DFT results

NaAgCdSe2 in P3m1 by rMS-RPBEl → calculated lowest direct band-gap energy E_dir 0.165 eV
Ta2NbW5Ge2Si14 in P4mm, far pair by r2SCAN → N(E) within ~0.4 eV of EF 0.218 states/eV per atom, pairwise interaction energy ΔE_int (positive = repulsive) -0.018 eV
Zr7C3N4 in C2/m, neutral Zr vacancy (site 1 of 4), 42-atom cell, from the pure elements by PET-OMAD-S (machine-learned potential) → E_f 6.44 eV
Nb4Pt5Ge5 in P1, neutral V_Ge (4-fold site), 28 atoms per supercell by r2SCAN+rVV10 → calculated largest gap near EF 0.521 eV, calculated energy separation between the highest filled and lowest empty states 0.000 eV
K3Ta2PbO9 in P-3m1, neutral V_O (next to 1 Pb and 1 Ta), 30 atoms per supercell by mBEEF → N(E) within ~0.4 eV of EF 0.001 states/eV per atom
CoPt4 in I4/mmm by LDA → N(E) within ~0.4 eV of EF 1.353 states/eV per atom, degree of spin polarisation around EF -16.14 %, largest on-site spin moment 1.869 μ_B
NbMo3S4Se4 in P-6m2, Cl_Se (next to 3 Nb), substitution level 1/16 by BEEF-vdW → N(E) within ~0.4 eV of EF 0.207 states/eV per atom
MoIr3 in P63/mmc, (10-10)-oriented surface, 14.2 Å thick by HSE06 → E_vac − EF 4.96 eV
BaAl2S4 in P4/nbm, neutral V_S, supercell size: 28 atoms, reference: pure elements by PBEsol → E_f 3.55 eV
Ca4ZrPd5, (110)-oriented film, slab thickness ca. 10 Å, Miller indices {110} referred to the underlying cubic lattice by r2SCAN (remark: doubtful) → N(E) within ~0.2 eV of EF 0.495 states/eV per atom
Ti5NbRu6 in Immm, (001)-oriented surface, 19.5 Å thick by HSE06 → E_vac − EF 4.56 eV
B20 NiSi in P213, (001)-oriented surface, 4.5 Å thick by BLYP (remark: doubtful: it includes the strain energy of another functional's geometry) → γ_surf 0.32 J m⁻²
Y5Cd in P4/mmm by PBEsol → bulk modulus B 46 GPa
GdF3 in Pnma, (010)-oriented surface, 10.4 Å thick by r2SCAN → largest on-site spin moment 6.941 μ_B
Au2CuZn4 in R-3m, (0001)-oriented surface, 6.8 Å thick by HSE06 (remark: doubtful: it includes the strain energy of another functional's geometry) → γ_surf 0.91 J m⁻²
VW2GeSi5 in Fmm2, (010)-oriented surface, 20.4 Å thick by PBEsol → N(E) within ~0.2 eV of EF 0.462 states/eV per atom